Calculated properties

According to EAM (force field), Co2AgNi6Cu6 in Fmm2 has a shear modulus (Hill average) of 53.84 GPa, a Young's modulus (Hill average) of 142.6 GPa, a highest zone-centre vibration of the computed cell of 283.1 cm⁻¹, an energy of mixing from CoNi2Cu2 and AgNi2Cu2 in the I4mm structure of 19.55 meV/atom, a Poisson's ratio (Hill average) of 0.325 and a longitudinal speed of sound in a polycrystal of 4.803 km/s.
According to r2SCAN, ScPb in Pnma has a volume of 25 Å³/atom.
According to GAM, Ba2SrGe6 in Immm (remark: doubtful: it includes the strain energy of another functional's geometry) has an energy of formation of -0.2 eV/atom.
According to MACE-MPA-0 (machine-learned potential), Sc4Ir2Si in R-3m has a lowest optical phonon at the zone centre (negative if imaginary) of 67.75 cm⁻¹.
According to r2SCAN, Ag_Mg (site 1 of 2) in Mg3HfAu4 in P4/mmm (1 in 12) has a substitution energy of 1.1 eV.
At the HSE06 level, a free-standing 2D crystal of Tl2ReBr6 in C2/m (2 layers) (remark: not the ground state) shows a mean electron mass of 0.79 m_e.
At the LDA level, Cd_Al in ZrCu4Al in F-43m (25% Cd) shows a density of states within about 0.4 eV of the Fermi level of 0.483 states/eV per atom.
According to HSE03, Y2ScAlO6 in R-3 has a theoretical band gap of 5.8 eV.
At the PBEsol level, ScMnSi in P4/nmm (remark: without LO-TO splitting) shows a top optical phonon of 382 cm-1.
At the r2SCAN level, S_N (site 3 of 6) in In7N6As in P1 (1 in 12) shows a lattice constant a of 3.704 Å, a lattice constant b of 8.199 Å, a lattice constant c of 9.022 Å, a mean distance from the doped site to its 4 nearest neighbours of 2.543 Å and a change in volume per atom of 4.245 %.
According to PBEsol, a (10-10)-oriented Ti6SnSb2 surface in P-62m (12.4 Å film) has a work function of 3.9 eV.
According to BEEF-vdW, Fe substituting for Cu (site 1 of 2) in TiCu2 in P63/mmc (1 in 24) (remark: doubtful: it includes the strain energy of another functional's geometry) has a substitution energy of 0.6 eV.